First-principles data

interstitial O atom near the interface of a HfO2 layer on Ge(001), 0.5 Å into the Ge from interface 1, the upper (001) face of Ge against HfO2, bonded to 2 Ge at charge +2, bonded to 1 Ge + 1 Hf at charge -2 | HSE (remark: one site in one model; a metastable level; the defect moves or rebonds away from this site; its depth differs with its charge; this method missed its lab check) | defect level for the vertical transition from charge -1 to -2, measured from the germanium valence band edge 0.55 eV | reorganization energy in the final charge state, q = -1 → -2 0.30 eV | mass-weighted displacement ΔQ between charge states -1 and -2 3.9 amu^½ Å